Simulation summary

- Tl3SbS4 [P-1]: r2SCAN+rVV10 conduction-band effective mass 0.40 m_e
- Cs4PrAc3O8 [R-3m]: DFT (r2SCAN) conduction-band effective mass 0.58 m_e
- CsTlZn2Cl8 [R-3]: r2SCAN+rVV10 conduction-band effective mass 1.40 m_e
- Ra2LaBiO6 [R-3]: DFT (r2SCAN) conduction-band effective mass 0.51 m_e
- Li2BeGeSe4 [I-4]: DFT (r2SCAN) conduction-band effective mass 0.79 m_e
- Ba2SnBi2 [Cmc21]: r2SCAN+rVV10 conduction-band effective mass 0.33 m_e
- Ba4NiTc2O12 [R-3m]: r2SCAN+U conduction-band effective mass 2.70 m_e
- Mg3Sb2 [Fdd2]: r2SCAN+rVV10 conduction-band effective mass 0.42 m_e
- K2Mg2SbAs [P4mm]: r2SCAN+rVV10 conduction-band effective mass 0.22 m_e
- Mn3CrSn2(PO4)6 [P1]: r2SCAN+U conduction-band effective mass 7.50 m_e
- K2CoS2 [Ibam]: r2SCAN+rVV10 conduction-band effective mass 17.00 m_e
- Mn3(AsO4)(OH)4 [Pnma]: r2SCAN+U conduction-band effective mass 26.00 m_e
- Ca5(AsO4)3F [P-1]: DFT (r2SCAN) conduction-band effective mass 0.51 m_e
- K3Ac2ScS6 [C2/m]: r2SCAN+rVV10 conduction-band effective mass 0.75 m_e
- LaTiNbO6 [P-31c]: DFT (r2SCAN) conduction-band effective mass 6.00 m_e
- CaZnF4 [I41/amd]: DFT (r2SCAN) conduction-band effective mass 0.65 m_e
- C24H10N2Na2O18Zn4 [C2/m]: r2SCAN+rVV10 conduction-band effective mass 17.00 m_e
- C4H7O3N [Pc]: r2SCAN+rVV10 conduction-band effective mass 3.00 m_e
- La2ScTiO6 [P21/c]: r2SCAN+U conduction-band effective mass 1.40 m_e
- GaPSe2S2 [C2]: r2SCAN+rVV10 conduction-band effective mass 0.72 m_e
- Na3LiRu2O6 [C2/m]: DFT (r2SCAN) conduction-band effective mass 13.00 m_e
- Ag2CdSiSe4 [I-42m]: r2SCAN+rVV10 conduction-band effective mass 0.13 m_e
- Ra2CuAmO6 [I4/mmm]: DFT (r2SCAN) conduction-band effective mass 7.50 m_e
- Na2Cr2SnS6 [C2/m]: DFT (r2SCAN) conduction-band effective mass 1.90 m_e
- CaWF5 [P21/c]: r2SCAN+U conduction-band effective mass 0.63 m_e
- MnPS3 [R-3]: r2SCAN+rVV10 conduction-band effective mass 1.30 m_e
- RaHAt [P4/nmm]: r2SCAN+rVV10 conduction-band effective mass 0.45 m_e
- (H3O)Cl [R3m]: r2SCAN+rVV10 conduction-band effective mass 0.43 m_e
- ZnGa2Te3S [P1]: r2SCAN+rVV10 conduction-band effective mass 0.23 m_e
- CrV3(PO4)6 [R3]: r2SCAN+U conduction-band effective mass 8.70 m_e
- Cs4ZnO3 [P21/c]: r2SCAN+rVV10 conduction-band effective mass 0.41 m_e
- SrCaZnBi2 [Cmc21]: r2SCAN+rVV10 conduction-band effective mass 0.28 m_e